Compound	Space group	System	Method	Remark	Result
Zn2SSe	#156	+0.75% [11-20] uniaxial strain	PBE	-	mean transverse strain -0.212 %
GaS	-	sheet	SCAN	-	theoretical smallest direct gap 2.944 eV
InGaPSb	Pmm2	-	PET-OMAD-S (machine-learned potential)	-	formation energy -0.13 eV per atom
Ga3PAsSb	#8	-	MS2	-	volume 23.5 Å³ per atom
rock-salt CrN	-	-	WC	not the ground state	net magnetic moment 0.96 μB per atom
Hg3Zn3P4	#215	-	PBE	-	density 7.002 g/cm³; mean distance to the nearest neighbour 2.583 Å; lattice constant a 6.024 Å; mean distance from the Hg site to its 4 nearest neighbours 2.744 Å
HfZrO4	#18	-	RPBE	-	energy relative to the P4/nbm structure -47.92 meV/atom
NbSSe	#164	-	vdW-DF-cx	-	volume 20.2 Å³ per atom